r²SCAN with HSE06 band edges gives a F substitutional (F_{C}) in diamond (carbon) a ZPL (h⁺ capture at q = -1) of 3.63 eV, a relaxation energy E_rel (hole capture, initial charge -1) of 0.03 eV and a free-to-bound emission linewidth at 300 K (hole capture in charge state -1) of 0.09 eV. DD-RSH-CAM predicts that a C atom occupying a Se lattice site (C_{Se}) in cristobalite-like germanium(IV) selenide [I-42d] has a ZPL (h⁺ capture at q = -2) of 1.88 eV, a relaxation energy E_rel (hole capture, initial charge -2) of 0.43 eV, a ⟨ħω⟩ (h⁺ capture, initial q = -2) of 29 meV, a lower-bound estimate of the Huang–Rhys parameter S for hole trapping in charge state -2 of 15.1, a classical barrier for nonradiative hole capture in charge state -2 of 1.21 eV and a vertical emission energy for radiative hole capture by the -2 state of 1.45 eV. r²SCAN with HSE06 band edges gives As on F's site in α-AlF3 [R-3c] a ZPL (h⁺ capture at q = 0) of 5.45 eV, a relaxation energy E_rel (hole capture, initial charge 0) of 1.48 eV, a ⟨ħω⟩ (h⁺ capture, initial q = 0) of 63 meV, a lower-bound estimate of the Huang–Rhys parameter S for hole trapping in charge state 0 of 23.3, a classical barrier for nonradiative hole capture in charge state 0 of 2.67 eV and a free-to-bound emission linewidth at 300 K (hole capture in charge state 0) of 0.79 eV. r²SCAN with HSE06 band edges gives a Sn atom occupying a Ba lattice site (Sn_{Ba}) in tetragonal perovskite barium titanium oxide (remark: the perfect host is probably unstable at 0 K; a charge may not be stable) a ZPL (h⁺ capture at q = 0) of 1.67 eV, a relaxation energy E_rel (hole capture, initial charge 0) of 0.99 eV, a ⟨ħω⟩ (h⁺ capture, initial q = 0) of 41 meV, a lower-bound estimate of the Huang–Rhys parameter S for hole trapping in charge state 0 of 24.0, a classical barrier for nonradiative hole capture in charge state 0 of 0.11 eV and a free-to-bound emission linewidth at 300 K (hole capture in charge state 0) of 0.59 eV.